crystal	case	theory	lattice thermal conductivity anisotropy κ_max/κ_min at 300 K (PBEsol, BTE)	average phonon linewidth-to-frequency ratio at 300 K from the Boltzmann transport equation with PBEsol [%]
aluminate sodalite Ca4Al6O12Te	temperature: 300	Boltzmann equation in PBEsol	1.00	2.98